crystal	space group	theory	remark	bulk modulus [GPa]
cubic FrCsAgInCl6	F-43m, cubic	PET-MAD-S 1.6 (machine-learned potential)	-	31
Zr3Rh2AuAl3	P-62m	PET-MAD-S 1.6 (machine-learned potential)	-	144
RbNaZn2Sb2	P-3m1	PET-OMat-S (machine-learned potential)	-	24
L12 AgCu3	-	EAM (force field)	-	107
Ni7Al	I4/mmm	PET-OMat-S (machine-learned potential)	-	197
W2Cu	Fmmm	PET-OMAD-S (machine-learned potential)	-	242
tetragonal AlTaGe	P4/nmm, tetragonal	PET-OMAD-S (machine-learned potential)	-	127
tetragonal HfPdAgSi2	I-4m2, tetragonal	PBEsol	-	163
rhombohedral CdHfAs2	R-3m, rhombohedral	SevenNet-l3i5 (machine-learned potential)	-	68
tetragonal In2PtAg	P4/mmm, tetragonal	PET-MAD-S 1.6 (machine-learned potential)	doubtful: it relaxed to a cell whose proportions differ from the given one's by over 8%	97
trigonal Ag2Al7	P-31m, trigonal	EAM (force field)	-	94
SrAgP	P-6m2	PBEsol	-	64